Formula & Case & Method & Longitudinal speed of sound in a polycrystal [km/s] & Transverse speed of sound in a polycrystal [km/s] & Elastic Debye temperature [K] \\
\hline
antifluorite PRh$_2$ & on the lattice of Rh2As & MACE-MPA-0 (machine-learned potential) & 5.241 & 2.818 & 375.4 \\